crystal  case  theory  remark  result
amorphous oxide of Ga and Zn in the atomic ratio 1:1  O atom (bonded to 1 Ga and 2 Zn at 1.81 to 1.91 Å), defect-free, quenched sample 8  r²SCAN  such values missed their lab check; a learned potential made the glass  ¹⁷O quadrupolar coupling constant C_Q 4.88 MHz; quadrupolar asymmetry parameter η$_Q$ 0.28
amorphous In-Zn oxide (In:Zn = 1:3)  O atom (bonded to 2 In and 2 Zn; 2.89 Å from the defect) at an O vacancy holding two H (charge 0; as two H on metals; the missing O was bonded to 3 In and 1 Zn; nearest metals In at 1.7 Å, Zn at 2.3 Å, In at 2.4 Å, In at 2.7 Å and In at 3.6 Å)  r²SCAN  such values missed their lab check; a learned potential made the glass  ¹⁷O quadrupolar coupling constant C_Q 2.70 MHz; quadrupolar asymmetry parameter η$_Q$ 0.21
amorphous oxide of Ga and Zn in the atomic ratio 2:1  O atom (bonded to 3 Ga and 1 Zn; 2.91 Å from the defect) at interstitial H (charge -1; as a hydroxyl; nearest metals Ga at 2.4 Å, Ga at 2.6 Å, Ga at 2.8 Å, Ga at 2.9 Å and Ga at 3.1 Å)  LAK on r2SCAN geometries  such values missed their lab check; a learned potential made the glass; metals trap two of the electrons  ¹⁷O quadrupolar coupling constant C_Q 4.77 MHz
amorphous oxide of In and Zn in the atomic ratio 1:1  O atom (bonded to 3 In and 1 Zn; 2.43 Å from the defect) at an O vacancy with one H 4.6 Å away (charge -1; as H on metal; the missing O was bonded to 3 In and 1 Zn; the metals nearest to the vacant site are In at 1.7 Å, In at 2.3 Å, In at 2.5 Å, In at 2.5 Å and Zn at 3.5 Å)  HSE06 on r2SCAN geometries  such values missed their lab check; a learned potential made the glass; it may ionize in a larger cell; metals trap two of the electrons, and in HSE06 such forms are almost never as stable as charge +1  ¹⁷O quadrupolar coupling constant C_Q -1.48 MHz
amorphous oxide of In and Zn in the atomic ratio 2:1  O atom (bonded to 2 In and 2 Zn; 3.08 Å from the defect) at an O vacancy holding two H (charge 0; as two H on metals; the missing O was bonded to 1 In and 2 Zn; nearest metals Zn at 2.0 Å, In at 2.1 Å, Zn at 2.3 Å, In at 3.4 Å and In at 3.4 Å)  LAK on r2SCAN geometries  such values missed their lab check; a learned potential made the glass  ¹⁷O quadrupolar coupling constant C_Q 2.88 MHz
amorphous In-Ga-Zn oxide (In:Ga:Zn = 1:1:4)  O atom (bonded to 1 Ga and 2 Zn at 1.82 to 1.96 Å), defect-free, quenched sample 6  HSE06 on r2SCAN geometries  such values missed their lab check; a learned potential made the glass  ¹⁷O quadrupolar coupling constant C_Q 4.60 MHz
amorphous In-Ga-Zn-O (In:Ga:Zn = 3:2:1)  O atom (bonded to 1 In and 2 Ga; 3.27 Å from the defect) at an O vacancy holding one H (charge -1; as H on metal; the missing O was bonded to 4 In; nearest metals In at 1.9 Å, In at 2.1 Å, In at 2.4 Å, In at 2.9 Å and Ga at 3.5 Å)  LAK on r2SCAN geometries  such values missed their lab check; a learned potential made the glass; it may ionize in a larger cell; metals trap two of the electrons, and in HSE06 such forms are almost never as stable as charge +1  ¹⁷O quadrupolar coupling constant C_Q 3.52 MHz
amorphous oxide of Ga and Zn in the atomic ratio 5:1  O atom (bonded to 3 Ga at 1.84 to 1.98 Å), defect-free, quenched sample 4  r²SCAN  such values missed their lab check; a learned potential made the glass  ¹⁷O quadrupolar coupling constant C_Q 5.38 MHz; quadrupolar asymmetry parameter η$_Q$ 0.67
amorphous In-Ga-Zn-O (In:Ga:Zn = 1:3:6)  O atom (bonded to 1 In, 1 Ga and 1 Zn; 2.88 Å from the defect) at an O vacancy (charge +2; the missing O was bonded to 1 Ga and 3 Zn; nearest metals Zn at 2.0 Å, Zn at 2.1 Å, Zn at 2.1 Å, Ga at 2.5 Å and Zn at 3.2 Å)  r²SCAN  such values missed their lab check; a learned potential made the glass  ¹⁷O quadrupolar coupling constant C_Q 4.99 MHz; quadrupolar asymmetry parameter η$_Q$ 0.34
amorphous oxide of In and Ga in the atomic ratio 1:5  O atom (neighbours Ga at 1.85 Å (which has 3 O), Ga at 1.86 Å (4 O), Ga at 1.97 Å (5 O); 2.76 Å from the defect) at interstitial H (charge -1; as H on metal; nearest metals Ga at 1.6 Å, In at 2.3 Å, Ga at 3.0 Å, In at 3.1 Å and Ga at 3.2 Å)  r²SCAN  such values missed their lab check; a learned potential made the glass; usually not the lowest form at this charge  ¹⁷O quadrupolar coupling constant C_Q 4.65 MHz; quadrupolar asymmetry parameter η$_Q$ 0.31
amorphous In-Ga-Zn-O (In:Ga:Zn = 5:1:6)  O atom (bonded to 2 In and 1 Zn; 3.76 Å from the defect) at an O vacancy (charge 0; the missing O was bonded to 3 In and 1 Zn; nearest metals Zn at 1.6 Å, In at 2.1 Å, In at 2.3 Å, In at 2.8 Å and In at 2.9 Å)  r²SCAN  such values missed their lab check; a learned potential made the glass  ¹⁷O quadrupolar coupling constant C_Q 5.42 MHz; quadrupolar asymmetry parameter η$_Q$ 0.25
a-In$_2$O$_3$  O atom (bonded to 4 In at 2.14 to 2.38 Å), defect-free, quenched sample 6  r²SCAN  such values missed their lab check; a learned potential made the glass; the sign means little, as η is near 1  ¹⁷O quadrupolar coupling constant C_Q 3.07 MHz; quadrupolar asymmetry parameter η$_Q$ 0.94
amorphous In-Ga-Zn-O (In:Ga:Zn = 2:3:1)  O atom (bonded to 2 In and 1 Ga; to 2 In, 1 Ga and 1 Zn without the defect; 1.78 Å from the defect) at interstitial H (charge -1; as a hydroxyl; nearest metals Zn at 2.4 Å, Ga at 2.6 Å, In at 2.7 Å, In at 2.8 Å and Ga at 3.0 Å)  r²SCAN  such values missed their lab check; a learned potential made the glass; it may ionize in a larger cell; metals trap two of the electrons, and in HSE06 such forms are almost never as stable as charge +1  ¹⁷O quadrupolar coupling constant C_Q 3.92 MHz; quadrupolar asymmetry parameter η$_Q$ 0.65
amorphous In-Ga-Zn-O (In:Ga:Zn = 1:2:1)  O atom (bonded to 1 In and 2 Ga; 3.21 Å from the defect) at interstitial H (charge +1; as a hydroxyl; nearest metals Ga at 2.3 Å, Ga at 2.6 Å, In at 2.7 Å, Ga at 2.8 Å and In at 3.0 Å)  LAK on r2SCAN geometries  such values missed their lab check; a learned potential made the glass  ¹⁷O quadrupolar coupling constant C_Q 3.97 MHz
amorphous In-Ga-Zn oxide (In:Ga:Zn = 10:1:1)  O atom (bonded to 2 In, 1 Ga and 1 Zn at 1.91 to 2.16 Å), defect-free, quenched sample 5  r²SCAN  such values missed their lab check; a learned potential made the glass  ¹⁷O quadrupolar coupling constant C_Q 3.62 MHz; quadrupolar asymmetry parameter η$_Q$ 0.42
amorphous oxide of In and Zn in the atomic ratio 5:1  O atom (bonded to 3 In and 2 Zn; 2.85 Å from the defect) at interstitial H (charge -1; as H on metal; nearest metals In at 1.8 Å, In at 1.9 Å, Zn at 2.2 Å, Zn at 3.5 Å and In at 3.5 Å)  LAK on r2SCAN geometries  such values missed their lab check; a learned potential made the glass; usually not the lowest form at this charge  ¹⁷O quadrupolar coupling constant C_Q 1.30 MHz
amorphous oxide of In and Ga in the atomic ratio 2:1  O atom (bonded to 2 In and 2 Ga; 3.29 Å from the defect) at an O vacancy (charge 0; the missing O was bonded to 3 In; nearest metals In at 1.7 Å, In at 2.0 Å, In at 2.2 Å, In at 3.2 Å and In at 3.3 Å)  LAK on r2SCAN geometries  such values missed their lab check; a learned potential made the glass; the sign means little, as η is near 1  ¹⁷O quadrupolar coupling constant C_Q -3.92 MHz
amorphous oxide of In and Zn in the atomic ratio 1:2  O atom (bonded to 3 In and 1 Zn; 2.64 Å from the defect) at interstitial H (charge -1; as H on metal; nearest metals Zn at 1.6 Å, In at 1.8 Å, Zn at 2.4 Å, Zn at 2.9 Å and Zn at 3.1 Å)  r²SCAN  such values missed their lab check; a learned potential made the glass; usually not the lowest form at this charge  ¹⁷O quadrupolar coupling constant C_Q 1.87 MHz; quadrupolar asymmetry parameter η$_Q$ 0.63
amorphous In-Ga-Zn oxide (In:Ga:Zn = 2:1:1)  O atom (bonded to 1 In, 1 Ga and 1 Zn; 3.71 Å from the defect) at an O vacancy holding two H (charge +2; as one H on metal and a hydroxyl; the missing O was bonded to 1 In, 2 Ga and 1 Zn; nearest metals Ga at 1.7 Å, Zn at 2.0 Å, In at 2.2 Å, Ga at 2.9 Å and In at 3.8 Å)  LAK on r2SCAN geometries  such values missed their lab check; a learned potential made the glass  ¹⁷O quadrupolar coupling constant C_Q 4.62 MHz
a-Ga$_2$O$_3$  O atom (bonded to 3 Ga; 3.48 Å from the defect) at an O vacancy (charge +2; the missing O was bonded to 4 Ga; nearest metals Ga at 2.0 Å, Ga at 2.1 Å, Ga at 2.5 Å, Ga at 2.7 Å and Ga at 3.1 Å)  HSE06 on r2SCAN geometries  such values missed their lab check; a learned potential made the glass  ¹⁷O quadrupolar coupling constant C_Q 6.59 MHz
amorphous oxide of Ga and Zn in the atomic ratio 1:5  O atom (bonded to 1 Ga and 2 Zn; 2.68 Å from the defect) at interstitial H (charge -1; as a hydroxyl; nearest metals Zn at 2.4 Å, Zn at 2.4 Å, Zn at 2.5 Å, Ga at 2.6 Å and Zn at 2.8 Å)  LAK on r2SCAN geometries  such values missed their lab check; a learned potential made the glass; metals trap two of the electrons, and in HSE06 such forms are almost never as stable as charge +1  ¹⁷O quadrupolar coupling constant C_Q 3.97 MHz
amorphous In-Ga-Zn-O (In:Ga:Zn = 2:1:3)  O atom (bonded to 2 In and 2 Zn at 1.96 to 2.20 Å), defect-free, quenched sample 5  r²SCAN  such values missed their lab check; a learned potential made the glass  ¹⁷O quadrupolar coupling constant C_Q -2.39 MHz; quadrupolar asymmetry parameter η$_Q$ 0.22
amorphous In-Ga-Zn-O (In:Ga:Zn = 4:1:1)  O atom (neighbours Zn at 2.05 Å (which has 4 O), In at 2.15 Å (5 O), In at 2.16 Å (6 O), In at 2.41 Å (6 O); 2.56 Å from the defect) at an O vacancy (charge +2; the missing O was bonded to 3 In and 2 Zn; nearest metals In at 2.3 Å, Zn at 2.5 Å, In at 2.5 Å, Zn at 2.5 Å and In at 2.6 Å)  r²SCAN  such values missed their lab check; a learned potential made the glass; includes a lasting rearrangement of the glass; the sign means little, as η is near 1  ¹⁷O quadrupolar coupling constant C_Q 2.25 MHz; quadrupolar asymmetry parameter η$_Q$ 0.93
amorphous In-Ga-Zn-O (In:Ga:Zn = 1:4:1)  O atom (bonded to 1 In and 2 Ga; 2.83 Å from the defect) at an O vacancy (charge 0; the missing O was bonded to 3 Ga; nearest metals Ga at 1.4 Å, Ga at 1.7 Å, Ga at 2.4 Å, Ga at 3.5 Å and In at 3.6 Å)  HSE06 on r2SCAN geometries  such values missed their lab check; a learned potential made the glass  ¹⁷O quadrupolar coupling constant C_Q 4.63 MHz
amorphous oxide of In and Ga in the atomic ratio 1:2  O atom (bonded to 1 In and 2 Ga; 3.23 Å from the defect) (the lower in coupling of 2 such) at an O vacancy (charge 0; the missing O was bonded to 3 Ga; nearest metals Ga at 1.5 Å, Ga at 1.6 Å, Ga at 2.6 Å, In at 3.1 Å and Ga at 3.4 Å)  HSE06 on r2SCAN geometries  such values missed their lab check; a learned potential made the glass  ¹⁷O quadrupolar coupling constant C_Q 4.48 MHz
amorphous oxide of In and Ga in the atomic ratio 3:1  O atom (bonded to 3 In and 1 Ga; 3.09 Å from the defect) at an O vacancy with one H 3.6 Å away (charge -1; as H on metal; the missing O was bonded to 3 In and 1 Ga; the metals nearest to the vacant site are Ga at 1.3 Å, In at 1.7 Å, In at 2.6 Å, In at 2.6 Å and In at 3.7 Å)  HSE06 on r2SCAN geometries  such values missed their lab check; a learned potential made the glass; metals trap two of the electrons, and in HSE06 such forms are almost never as stable as charge +1  ¹⁷O quadrupolar coupling constant C_Q -2.71 MHz
amorphous InGaZnO4 (cooled at 3 K/ps)  O atom (bonded to 1 In, 1 Ga and 1 Zn; 2.73 Å from the defect) at an O vacancy holding two H (charge +2; as one H on metal and a hydroxyl; the missing O was bonded to 2 In and 2 Zn; nearest metals In at 2.1 Å, In at 2.1 Å, Zn at 2.2 Å, Zn at 2.5 Å and Ga at 3.4 Å)  HSE06 on r2SCAN geometries  such values missed their lab check; a learned potential made the glass  ¹⁷O quadrupolar coupling constant C_Q 4.91 MHz
amorphous In-Ga-Zn oxide (In:Ga:Zn = 2:1:2)  O atom (bonded to 3 In and 1 Zn; 3.86 Å from the defect) at interstitial H (charge -1; as H on metal; nearest metals Zn at 1.6 Å, Ga at 2.9 Å, In at 3.0 Å, Zn at 3.0 Å and In at 3.5 Å)  r²SCAN  such values missed their lab check; a learned potential made the glass; usually not the lowest form at this charge  ¹⁷O quadrupolar coupling constant C_Q 2.44 MHz; quadrupolar asymmetry parameter η$_Q$ 0.63
amorphous In-Ga-Zn-O (In:Ga:Zn = 5:1:3)  O atom (bonded to 3 In and 1 Zn; 3.87 Å from the defect) at interstitial H (charge -1; as a hydroxyl; nearest metals In at 2.5 Å, In at 2.6 Å, In at 2.6 Å, Ga at 2.7 Å and Zn at 3.0 Å)  r²SCAN  such values missed their lab check; a learned potential made the glass; it may ionize in a larger cell; metals trap two of the electrons, and in HSE06 such forms are almost never as stable as charge +1; the sign means little, as η is near 1  ¹⁷O quadrupolar coupling constant C_Q 2.13 MHz; quadrupolar asymmetry parameter η$_Q$ 0.99
amorphous oxide of In and Ga in the atomic ratio 1:1  O atom (bonded to 1 In and 2 Ga; 2.83 Å from the defect) at an O vacancy (charge 0; the missing O was bonded to 1 In and 2 Ga; nearest metals In at 1.3 Å, Ga at 1.6 Å, In at 3.5 Å, Ga at 3.5 Å and Ga at 3.5 Å)  LAK on r2SCAN geometries  such values missed their lab check; a learned potential made the glass; includes a lasting rearrangement of the glass  ¹⁷O quadrupolar coupling constant C_Q 5.28 MHz
amorphous oxide of In and Zn in the atomic ratio 1:5  O atom (bonded to 3 In and 1 Zn; 3.15 Å from the defect) at an O vacancy (charge +2; the missing O was bonded to 3 In and 1 Zn; nearest metals In at 2.3 Å, In at 2.4 Å, In at 2.7 Å, Zn at 2.8 Å and Zn at 3.2 Å)  r²SCAN  such values missed their lab check; a learned potential made the glass  ¹⁷O quadrupolar coupling constant C_Q -2.47 MHz; quadrupolar asymmetry parameter η$_Q$ 0.77